{"compound": "W₃Pt", "space_group": "Pm3̄n, No. 223", "system": "biaxially strained by -1% in the (001) plane", "method": "EAM (force field)", "strain energy [meV atom⁻¹]": 6.130, "average in-plane stress (σ_xx + σ_yy)/2 (tensile > 0) [GPa]": -5.991}
{"compound": "WMoPd4", "space_group": "P4/mmm", "method": "DFT-r2SCAN", "R at 589 nm [%]": 62.74, "real refractive index (589 nm)": 2.379, "extinction coefficient k at 589 nm": 3.758, "real refractive index (193 nm)": 1.069, "extinction coefficient k at 193 nm": 2.422}
{"compound": "ordered Cs₀.₅Rb₀.₅BrI₂", "space_group": "R3̄m, No. 166", "method": "r2SCAN+rVV10", "V/N [Å^3/atom]": 42}
{"compound": "kotulskite (PdTe)", "space_group": "P63/mmc", "system": "+0.75% shear strain between [1-100] and [0001]", "method": "optB88-vdW", "remark": "without LO-TO splitting", "highest Γ-point phonon frequency [cm^-1]": 156}
{"compound": "Ca3Y", "space_group": "Cmmm", "method": "DFT-r2SCAN", "V/N [Å^3/atom]": 40}
{"compound": "Fe2Pd3Pt3", "space_group": "Fmmm", "method": "PBEsol+DMFT", "largest local d moment surviving at long times in the paramagnet [Bohr magnetons]": 2.958, "largest instantaneous d-electron local moment [Bohr magnetons]": 3.083}
{"compound": "CaAuBi", "space_group": "P4/nmm, No. 129", "method": "DFT (LDA)", "N(E) within ~0.2 eV of E_F [states/eV per atom]": 0.264}
{"compound": "BaIrGeO₆", "space_group": "P312, No. 149", "method": "DFT (LDA)", "remark": "doubtful: it includes the strain energy of another functional's geometry", "ΔE_f [eV atom⁻¹]": -1.8}
{"compound": "Ti2Ta5", "space_group": "R-3m", "method": "EAM (force field)", "isotropic shear modulus μ (Hill approximation) [GPa]": 57.82, "polycrystalline Young's modulus (Hill) [GPa]": 154.5, "C11 [GPa]": 250.9, "C12 [GPa]": 117.1, "C13 [GPa]": 101.0, "C33 [GPa]": 274.1}
{"compound": "InGa₅P₂As₄", "space_group": "Pm, No. 6", "system": "+2.4% biaxial strain parallel to (001), zero out-of-plane strain", "method": "DFT-HSE06", "nearest-neighbor distance averaged over all atoms [Å]": 2.460, "shortest P nearest-neighbour distance [Å]": 2.397, "longest center-to-vertex distance in the P coordination polyhedron [Å]": 2.571}
{"compound": "Cs₂KCoC₆N₆", "space_group": "Fm3̄m, No. 225", "method": "DFT-HSE06", "crystal density [g/cm³]": 2.235, "nearest-neighbor distance averaged over all atoms [Å]": 1.672, "unit-cell parameter a [Å]": 11.56, "average distance from the K site to its 6 nearest neighbors [Å]": 2.747}
{"compound": "Hf₃VO₈", "space_group": "P4̄m2, No. 115", "method": "DFT-HSE06", "theoretical energy gap [eV]": 1.4}
{"compound": "ZrNb3O6", "space_group": "R-3", "method": "DFT-PBEsol", "ΔE_f [eV atom⁻¹]": -2.8}
{"compound": "ordered Hf₀.₅Ti₀.₅MoN", "space_group": "Pm, No. 6", "system": "[001], [010] shear strain component = +6.75%", "method": "DFT-HSE06", "N(E) within ~0.2 eV of E_F [states/eV per atom]": 0.329}
{"compound": "Mg₃Y₃AgCuZn", "space_group": "P6̄, No. 174", "method": "PET-OMat-S (machine-learned potential)", "isotropic shear modulus μ (Hill approximation) [GPa]": 21.54, "polycrystalline Young's modulus (Hill) [GPa]": 57.18, "C11 [GPa]": 79.37, "C12 [GPa]": 40.17, "C13 [GPa]": 47.56, "C33 [GPa]": 68.00}
{"compound": "Ta₄Mo₃", "space_group": "C2/m, No. 12", "method": "DFT-PBEsol", "remark": "without LO-TO splitting", "highest Γ-point phonon frequency [cm^-1]": 246}
{"compound": "WAu4", "space_group": "R-3m", "method": "DFT-r2SCAN", "N(E) within ~0.2 eV of E_F [states/eV per atom]": 0.488, "C11 [GPa]": 214.8, "C12 [GPa]": 219.4, "C13 [GPa]": 133.8, "C33 [GPa]": 221.2, "C44 [GPa]": 22.98}
{"compound": "Zr₃Co₃Zn₂Hg", "space_group": "Amm2, No. 38", "system": "biaxially strained by -1.5% in the (001) plane", "method": "SevenNet-l3i5 (machine-learned potential)", "V/N [Å^3/atom]": 16}
{"compound": "Rb3RhO4", "space_group": "I4/mmm", "system": "-3% uniaxial strain along [100], other dimensions held", "method": "DFT-PBEsol", "theoretical energy gap [eV]": 0.0}
{"compound": "Cu₃Al₂InSe₆", "space_group": "C2, No. 5", "method": "PET-OMat-S+D3(BJ) (machine-learned potential)", "V/N [Å^3/atom]": 21}
{"compound": "Al₄Co₅", "space_group": "I4/mmm, No. 139", "method": "DFT-r2SCAN", "ΔE_f [eV atom⁻¹]": -0.3}
{"compound": "AlBN2", "space_group": "P3m1", "method": "evGW0@r2SCAN", "theoretical energy gap [eV]": 6.0}
{"compound": "Sc₃Pt₂Ga", "space_group": "Immm, No. 71", "system": "biaxially strained by -0.5% in the (010) plane", "method": "DFT-PBEsol", "V/N [Å^3/atom]": 18}
{"compound": "ordered TaSe₀.₇₅S₁.₂₅", "space_group": "Cm, No. 8", "system": "ordering with Cm symmetry, 50% of pairs unlike", "method": "HSE06+D3(BJ)", "theoretical energy gap [eV]": 0.0}
{"compound": "tetragonal CHN", "method": "r2SCAN+D3(BJ)", "remark": "without LO-TO splitting", "highest Γ-point phonon frequency [cm^-1]": 3204}
{"compound": "MgZrHg", "space_group": "P4/nmm, No. 129", "method": "DFT-r2SCAN", "ΔE_f [eV atom⁻¹]": -0.2}
{"compound": "SnBiSe₂", "space_group": "P2₁/m, No. 11", "method": "DFT-HSE06", "remark": "doubtful: it includes the strain energy of another functional's geometry", "ΔE_f [eV atom⁻¹]": -0.3}
{"compound": "antiperovskite Ba₃SnO", "space_group": "Pm3̄m, No. 221", "method": "DFT-PBEsol", "ΔE_f [eV atom⁻¹]": -1.5}
{"compound": "ordered Hg₀.₂Mg₀.₈S", "space_group": "I4̄, No. 82", "system": "ε_[110] = +1.5%, uniaxial", "method": "DFT-HSE06", "lattice parameter c [Å]": 5.660, "crystal density [g/cm³]": 3.262, "nearest-neighbor distance averaged over all atoms [Å]": 2.461, "shortest Hg nearest-neighbour distance [Å]": 2.570, "longest center-to-vertex distance in the Hg coordination polyhedron [Å]": 2.571, "strain averaged over the two transverse directions [%]": -0.559}
{"compound": "Co₂Pt₂Ni₇", "space_group": "C2/m, No. 12", "method": "PET-OMat-S (machine-learned potential)", "B_0 [GPa]": 204}
{"compound": "ZrFeOs₂B₂", "space_group": "Cmmm, No. 65", "system": "moments aligned in the same direction", "method": "DFT-HSE06", "theoretical energy gap [eV]": 0.0}
{"compound": "SbNS₂F₆", "space_group": "C2/m, No. 12", "system": "under 4 GPa pressure", "method": "B3LYP", "theoretical smallest valence-to-conduction band gap at the same k-point [eV]": 3.750}